First-principles data

Compound & Space group & Case & Functional & m$_e$* [m_e] \\
\hline
ordered Sn$_{0.5}$Si$_{0.5}$O$_2$ & C2/m, No. 12 & biaxial ε$_∥$ = -2%, (100) plane & DFT (PBEsol) & 0.56 \\